| crystal | symmetry | case | method | remark | N(E) within ~0.4 eV of E_F [states/eV per atom] |
|---|---|---|---|---|---|
| D024 TiPt3 | P63/mmc | Pb substituting for Pt (site 1 of 2), 1 in 24 | HSE06 | - | 0.360 |
| Pt2Pd4B | Fddd | - | optB88-vdW | - | 0.983 |
| HfTi4NbN6 | Pm | Pb substitutional on Ti (site 4 of 4), substitution level 1/8 | HSE03 | - | 0.281 |
| ScGe | Pnma | neutral interstitial Ge, 32-atom simulation cell | LDA | - | 0.524 |
| MgCu2 | P63/mmc | neutral Cu vacancy (site 1 of 2), 36-atom cell | HSE06 | - | 0.301 |
| ordered CaZnSi0.5Ge0.5 | P-6m2 | - | PBEsol | doubtful: the average over energy may be far from the value at the Fermi level itself, and can even change the other way | 0.255 |
| tetragonal VIr | - | Cu substitutional on Ir, substitution level 1/16 | PBEsol | - | 1.001 |
| Hf6TiN7 | I4/mmm | - | PBEsol | - | 0.327 |